DFT results

With MACE-MPA-0 (machine-learned potential), we obtain for L10 PdFe in P4/mmm (remark: not the ground state) a formation energy per atom of -0.05 eV/atom.

Calculations on MnFe₂Ni₅ in Cmmm, no. 65 with LDA (remark: doubtful: it includes the strain energy of another functional's geometry) yield a formation energy per atom of 0.01 eV/atom.